We ran PBEsol on a (110) slab of Ti<sub>3</sub>WRu<sub>2</sub> (~9 Å thick, outermost Ru replaced by Pt) and found that its average nearest-neighbor distance is 2.625 Å, its thickness t measured between outermost atomic centres is 6.591 Å and its nearest-neighbour separation between a substitutional atom and the host film is 2.592 Å. When a Ca<sub>4</sub>Se<sub>3</sub>(10-11) slab [R-3m, #166] (slab thickness = 3.5 Å) is calculated with r2SCAN, the average nearest-neighbor distance is 2.855 Å, the distance between the top and bottom atomic planes of the slab is 2.273 Å and the shortest nearest-neighbor distance is 2.790 Å. We ran HSE06 on the (100) surface of Cs2Tl3Cl5 [C2/m] (20.0 Å film) and found that its average nearest-neighbor distance is 3.160 Å, its distance between the top and bottom atomic planes of the slab is 18.79 Å and its shortest nearest-neighbor distance is 2.933 Å. We ran HSE06 on the (010) surface of MgHg2SeTe2 [Cm] (9.0 Å film) and found that its average nearest-neighbor distance is 2.647 Å, its distance between the top and bottom atomic planes of the slab is 7.416 Å and its shortest nearest-neighbor distance is 2.521 Å. We ran r2SCAN on a Nb<sub>4</sub>W<sub>3</sub>Mo<sub>4</sub>(110) slab [C2/m, #12] (slab thickness = 13.3 Å) and found that its average nearest-neighbor distance is 2.701 Å, its distance between the top and bottom atomic planes of the slab is 12.69 Å and its shortest nearest-neighbor distance is 2.593 Å. When a PdSe<sub>2</sub>(010) slab [Pa-3, #205] (slab thickness = 12.0 Å) is calculated with PBEsol, the average nearest-neighbor distance is 2.460 Å, the distance between the top and bottom atomic planes of the slab is 10.81 Å and the shortest nearest-neighbor distance is 2.403 Å. When the (010) surface of CoFe2Se4 [C2/m] (3.5 Å film) is calculated with PBEsol (remark: doubtful), the average nearest-neighbor distance is 2.271 Å, the distance between the top and bottom atomic planes of the slab is 2.448 Å and the shortest nearest-neighbor distance is 2.268 Å. When a Ti<sub>5</sub>Mo(110) slab [P-1, #2] (slab thickness = 5.3 Å) is calculated with r2SCAN, the average nearest-neighbor distance is 2.556 Å, the distance between the top and bottom atomic planes of the slab is 4.043 Å and the shortest nearest-neighbor distance is 2.411 Å.